DFT results

r²SCAN-D4//ωB97X-D3(BJ) gives the gas-phase dissociative ionization e⁻ + InMe(acac) → InMe + acac⁺ (rearranged) + 2 e⁻ (acac: acetylacetonato) (remark: not checked against measurements) a thermochemical threshold energy at 0 K of 10.97 eV. harmonic transition-state theory on r²SCAN+rVV10//rev-vdW-DF2 gives the reaction CH3CHO* → CH2CHO* + H* on Ru(0001) (remark: the same calculation in rev-vdW-DF2 missed its lab check on barriers) a log10 of the forward rate constant in s⁻¹ (200 °C) of 12.8, a log10 of the forward rate constant in s⁻¹ (300 °C) of 12.8, a log10 of the forward rate constant in s⁻¹ (400 °C) of 12.9, a log10 of the backward rate constant in s⁻¹ (300 °C, per site at unit coverages) of 6.5 and a log10 of the reaction probability per collision from the gas (300 °C) of 0.0. a mean-field microkinetic model on r²SCAN+rVV10//rev-vdW-DF2 (worse than guessing on published processes) gives ABC-type thermal ALD of Mo on Mo(110) (A = Mo(C6H6)2, B = O3, C = H2) (doses: 10 Pa for 2 s then 100 Pa for 10 s then 100 Pa for 10 s, with 5 s purges) (remark: this model missed its lab check; the model has no sink for the precursor's carbon, so any that stays limits growth; saturation is unsure, as dense layers rebuild the surface; no growth of Mo, with solid MoO2 favoured; that may be false, as this functional puts deposition too far uphill; the lack of growth may be false, as a ligand can't leave in the model) a net Mo growth per cycle (100 °C) of 0.00 atoms/nm² and a net Mo growth per cycle (200 °C) of 0.00 atoms/nm². harmonic transition-state theory on rev-vdW-DF2 gives the step Co(CH3NC(CH3)NCH2)* → Co* + CH3NC(CH3)NCH2* on the Al/Co-terminated CoAl(110) surface (remark: this method missed its lab check on barriers; the program warned about an electronic state) a log10 of the forward rate constant in s⁻¹ (200 °C) of 4.7, a log10 of the forward rate constant in s⁻¹ (300 °C) of 6.1, a log10 of the forward rate constant in s⁻¹ (400 °C) of 7.1 and a log10 of the backward rate constant in s⁻¹ (300 °C, per site at unit coverages) of 7.4. ωB97X-D3(BJ) gives gaseous HfCl2(NEtMe) (name: dichloro(ethylmethylamido)hafnium) a zero-point energy of 3.075 eV. ωB97X-D3(BJ) gives the gas-phase protolysis CoCp(CO)2 + N2H4 → Co(NH2NH)(CO)2 + CpH a Co-C distance (reacting bond in the first reactant) of 2.06 Å, a Co-C Mayer bond order (reacting bond in the first reactant) of 2.08, a Hirshfeld charge on the Co in the first reactant of 0.00 e, a H-N distance (reacting bond in the second reactant) of 1.02 Å and a H-N Mayer bond order (reacting bond in the second reactant) of 0.99. PBEsol ΔSCF on HSE06 geometries gives an O atom (bonded to 3 Zn at 1.90 to 2.03 Å and 1 Hf at 2.42 Å; 2.6 Å from the defect's centre; 1.2 Å into the amorphous InGaZn4O7 from the interface) at an O vacancy with added NH (charge 0; 1.2 Å into the amorphous InGaZn4O7 from the interface) in a stack of a-HfO2/a-InGaZn4O7 stack (remark: atoms' shifts narrowly missed their lab check; one small model of the interface) a core-level O 1s binding-energy shift (relative to the mean line inside the amorphous InGaZn4O7 without the defect) of -0.04 eV, an initial-state part of the O 1s shift (relative to the mean line inside the amorphous InGaZn4O7 without the defect) of -0.07 eV and a final-state (screening) part of the O 1s shift (relative to the mean line inside the amorphous InGaZn4O7 without the defect) of 0.03 eV. DFT-PBEsol gives the band of the antisymmetric Si-H stretch of SiH3 bonded to Ge (2 modes per cell) at the reacting site after the step SiH4(g) → SiH3* + H* (at the two atoms of one dimer (bare Si and bare Ge)) on Si(001)-(2×1) surface terminated with hydrogen except at the reaction site (A_cell = 2.4 nm²) (remark: not checked against measurements; the product may have lower forms) an infrared intensity (per cell, field normal to the surface) of 8.3 km/mol. binary-encounter-Bethe (BEB) theory on Hartree-Fock orbitals with an ωB97M-V threshold gives gaseous dmamp (name: 1-dimethylamino-2-methyl-2-propoxyl radical) (remark: not checked against measurements) an electron energy at the peak of the ionization cross section of 80 eV. HSE06 on r²SCAN geometries predicts that an O atom (neighbours Ga at 1.83 Å (which has 4 O), Ga at 1.92 Å (3 O), Ga at 1.92 Å (5 O); 3.17 Å from the defect) at an O vacancy (charge +1; the missing O was bonded to 2 Ga; nearest metals Ga at 1.9 Å, Ga at 2.9 Å, Ga at 3.1 Å, Ga at 3.4 Å and Ga at 3.5 Å) in Ga2O3 in the amorphous state (remark: a learned potential made the glass; this form is never the stable one in HSE06) has a net s spin on the atom (in its PAW sphere) of 0.009 electrons and a net p spin on the atom (in its PAW sphere) of 0.056 electrons. rev-vdW-DF2 gives adsorbed SiH2Br2 on Si–Ti-terminated C54-TiSi2(131) (lattice constants ordered a < b < c) (remark: an adsorbate has partly split; some starts fell apart, so it may be short-lived) a shortest bond from adsorbate Br to surface Ti of 2.65 Å, a shortest bond from adsorbate Si to surface Si of 2.40 Å, a shortest bond from adsorbate Si to surface Ti of 2.69 Å, a shortest bond from adsorbate H to surface Ti of 2.00 Å, a longest Br-Si bond length within the adsorbate of 2.85 Å and a longest Si-H bond length within the adsorbate of 1.59 Å. transition-state theory with Eckart tunneling on r²SCAN-D4//ωB97X-D3(BJ) gives the gas-phase abstraction MoH2Cp2 + O → MoHCp2 + OH (remark: not checked against measurements; in ωB97M-V at 300 °C it's limited by collisions, so only an upper bound; overstated, as the saddle lies below the reactants; the pair may be trapped as a complex) a log10 of the rate constant in cm³ molecule⁻¹ s⁻¹ (100 °C, high-pressure limit) of -9.2, a log10 of the rate constant in cm³ molecule⁻¹ s⁻¹ (200 °C, high-pressure limit) of -9.2, a log10 of the rate constant in cm³ molecule⁻¹ s⁻¹ (300 °C, high-pressure limit) of -9.2 and a log10 of the rate constant in cm³ molecule⁻¹ s⁻¹ (400 °C, high-pressure limit) of -9.1. rev-vdW-DF2 gives Al(C2H5)3Br adsorbed on the (110) facet of Al3Ti with Al as the terminating layer (remark: this method missed its lab check) a formation energy (against Al(s), HBr(g), CH4(g) and H2(g)) of 1.94 eV. rev-vdW-DF2 predicts that the splitting of CH2C(CH2)N* into CH2CN* and CH2* on the CoSi2(111) surface with silicon as the outermost layer (remark: not checked against measurements) has a reaction energy (each species adsorbed separately) of 0.89 eV. CCSD(T)//ωB97X-D3(BJ) gives the gas-phase dissociative electron attachment e⁻ + YCl2(OEt) → YCl2 + OEt⁻ (remark: not checked against measurements) a thermochemical threshold energy at 0 K of 3.51 eV. DFT-r2SCAN gives a zirconium dopant on a molybdenum site (ZrMo) in MoSi2 (molybdenum disilicide) in #139 a relaxation volume (225-site supercell) of 8.6 Å³, a distance from the defect atom to the nearest Si atom of 2.64 Å and a Bader charge of the Zr defect atom of 1.17 e. rev-vdW-DF2 predicts that cyclo[CCHCHCHCH]* ⟶ CHCHCHCHC* on IrAl(110) with mixed Al/Ir termination (remark: this method missed its lab check) has an activation barrier from the adsorbed reactant of 0.84 eV. PBEsol ΔSCF on r²SCAN geometries predicts that a hydrogen–vacancy defect pair (H_i–V_C) in 4H-silicon carbide (4H polytype, charge -1, on the C site with 4 Si at 1.89 Å, atom: C with 4 Si at 1.85 to 1.90 Å, 2.6 Å from the defect) (remark: such values missed their lab check) has a core-level C 1s binding-energy shift (relative to the same site in the perfect crystal) of -0.52 eV and a core-level C 1s binding-energy shift (relative to the mean over C's sites in the perfect crystal) of -0.49 eV. optB88-vdW//rev-vdW-DF2 predicts that the reaction Ni(iPr-amd)2* → Ni(CH3CH(CH3)NC(CH3)NC(CH3)CH3)(iPr-amd)* + H* on Al/Ni-terminated NiAl(110) (iPr-amd: N,N'-diisopropylacetamidinate) (remark: the same calculation in rev-vdW-DF2 missed its lab check) has an activation barrier from the adsorbed reactant of 1.22 eV and an energy of the transition state relative to the gas-phase reactant of -1.14 eV. rev-vdW-DF2 predicts that 1,4-di-tert-butyl-1,4-diazabutadiene adsorbed on bare Cu(111) (molecularly adsorbed at 0.67 per nm²) (remark: the same calculation in r2SCAN+rVV10 missed its lab check) has an adsorption energy (negative if bound) of -1.10 eV. B3LYP-D4/C-PCM with no outer waters predicts that [SiO2F2]²⁻ in aqueous solution (singlet tetrahedral complex) has a zero-point energy of 30.7 kJ/mol and a coordination number of Si of 4. r²SCAN+rVV10 gives a Si atom (in ClSi; bonded to Cl, and to 3 Ir of the surface) of reacted SiH3Cl (split into ClSi (on Ir) and 3 × H (on Ir)) on clean Ir(111) (adsorbed at an areal density of 0.98/nm²) (remark: other products may be lower) a bond length Si-Cl of 2.02 Å, a shortest bond length Si-Ir (to the surface) of 2.27 Å, a longest bond length Si-Ir (to the surface) of 2.31 Å and a height above the adsorbate-free surface's top heavy atom of 1.7 Å. a collision-limit estimate on PBE0-D3(BJ) predicts that the gas-phase reaction MoCl5(OtBu) → MoCl5 + OtBu (remark: not checked against measurements) has a log10 of an upper bound on the high-pressure rate constant in s⁻¹ (200 °C) of -1.4, a log10 of an upper bound on the high-pressure rate constant in s⁻¹ (300 °C) of 2.3 and a log10 of an upper bound on the high-pressure rate constant in s⁻¹ (400 °C) of 4.9. scalar-relativistic r²SCAN predicts that a free pair of neutral hafnium and platinum atoms (spin treatment: unrestricted, state: lowest found) has an expectation value of S² (0.45 Å apart) of 2.01, an expectation value of S² (0.5 Å apart) of 0.00, an expectation value of S² (0.6 Å apart) of 2.07, an expectation value of S² (0.7 Å apart) of 6.00, an expectation value of S² (0.8 Å apart) of 2.26 and an expectation value of S² (0.9 Å apart) of 2.06.